First-principles data

Calculations on the formation of 2 O* from surface-bound O$_2$ on the (0001) facet of Ru with 1.3 Cp rings per nm² already adsorbed (A = 1.59 nm²) with r²SCAN+rVV10//rev-vdW-DF2 (remark: not checked against measurements; an adsorbed state may be short-lived; it may split as it lands) yield a surface reaction energy ΔE, each adsorbate in its own cell of -3.99 eV.
With r²SCAN+rVV10//rev-vdW-DF2, we obtain for the reaction PhMe* → cyclo[C(CH2)CHCHCHCHCH]* + H* on Mo(110) (remark: not checked against measurements) a surface reaction energy ΔE, each adsorbate in its own cell of -0.92 eV.
Calculations on the step in which adsorbed TiI$_2$ and adsorbed H react to give adsorbed TiI and adsorbed HI on N/Ti-terminated TiN(100) with rev-vdW-DF2 (remark: this method puts whole depositions too far uphill) yield a surface reaction energy ΔE, each adsorbate in its own cell of 2.41 eV.
Calculations on the reaction [CH3O3S]* + Ru(tmm)(CO)3 → [CH3O3S]Ru(tmm)(CO)2* + CO (Ru(tmm)(CO)3 = tricarbonyl(trimethylenemethane)ruthenium) at a full inhibitor layer of methanesulfonic acid (bound by MeSO3H + OH* → CH3SO3* + H2O; 0.7 per nm²) on methylated a-SiO$_2$ (SiOCH model) with 2.8 Si-CH$_3$ and 1.4 OH per nm² (supercell area of 1.45 nm²) with r²SCAN+rVV10 (remark: not checked against measurements; one patch of a glass that a learned potential made; the slab may have a lower form) yield a final-state energy with products adsorbed, relative to reactants at infinite separation of 1.17 eV and an overall reaction energy, separated reactants to separated products of 1.24 eV.
With optB88-vdW//rev-vdW-DF2, we obtain for SiBr$_2$N(CH$_3$)$_2$* → N(CH$_3$)$_2$* + SiBr$_2$* on Si-terminated tetragonal MoSi$_2$(112) (remark: not checked against measurements) a surface reaction energy ΔE, each adsorbate in its own cell of 0.12 eV.
With optB88-vdW//rev-vdW-DF2, we obtain for the reaction CH2C(O)CHCHCHCH* + O* → CH2C(O)CHCCHCH* + OH* on Rh(111) (remark: not checked against measurements) a surface reaction energy ΔE, each adsorbate in its own cell of 0.29 eV.
With rev-vdW-DF2, we obtain for the reaction Al(C2H5)(Cp)* → Al(Cp)* + C2H5* on Al/Sc-terminated Al3Sc(111) (remark: this method puts whole depositions too far uphill) a surface reaction energy ΔE, each adsorbate in its own cell of -0.08 eV.
Calculations on Cl atom transfer from adsorbed AlCl4 to the Al-terminated Al3Ti(110) surface, leaving AlCl3* with r²SCAN+rVV10//rev-vdW-DF2 (remark: this method puts whole depositions too far uphill) yield a surface reaction energy ΔE, each adsorbate in its own cell of -0.36 eV.
Calculations on dissociation of adsorbed CHCHCHCHCH into adsorbed CHCHCCHCH and an adsorbed H atom on Ni-terminated δ-Ni$_2$Si(100) (axes b < a < c) with r²SCAN+rVV10//rev-vdW-DF2 (remark: not checked against measurements) yield a surface reaction energy ΔE, each adsorbate in its own cell of -0.23 eV.
With RPBE//r²SCAN+rVV10, we obtain for the etch step *WI2 + *I → WI3(g) (the W is an adatom, and takes I from the terrace) on W(110) at a terrace loading of 0.9 I/nm² (cell area 1.13 nm²) (remark: not checked against measurements; other bonds change too; the open-shell product is less sure) a ΔE$_{rxn}$ (to separated products) of 5.37 eV and a reaction energy of the product desorption step of 5.33 eV.
Calculations on *NHNH → *NHN + *H over Ir(211) with r²SCAN+rVV10//rev-vdW-DF2 (remark: not checked against measurements) yield a surface reaction energy ΔE, each adsorbate in its own cell of -0.17 eV.
Calculations on the etch step *In + *OH + HCl(g) → *In-Cl + H2O(g) (HCl turning OH into H2O, with its Cl going to In; once the site has reacted with 1 HCl) on bare amorphous InGaZnO4 (1.16 nm² cell) with RPBE//r²SCAN+rVV10 (remark: not checked against measurements; one patch of a glass that a learned potential made; other bonds change too; the reference surface relaxed to a lower form) yield an overall reaction energy, separated reactants to separated products of -0.25 eV, a reaction energy from the separated reactants to the adsorbed products, before desorption of -1.09 eV and a reaction energy of the product desorption step of 0.84 eV.
Calculations on the reaction Hf-O + HF → Hf-F + H-O of one molecule with one Hf-O bond in amorphous HfO2 (mean over 3 typical bonds) with r²SCAN on r²SCAN+rVV10 geometries (remark: the same calculation in r2SCAN+rVV10 missed its lab check on reaction energies; a learned potential made the glass; the search is unsure in glasses with a metal; many such bonds gave no path; at some sites the attacked bond doesn't fully break) yield a net reaction energy E$_{rxn}$ (reference: molecule in vacuum and empty glass matrix, negative values favorable) of -0.02 eV.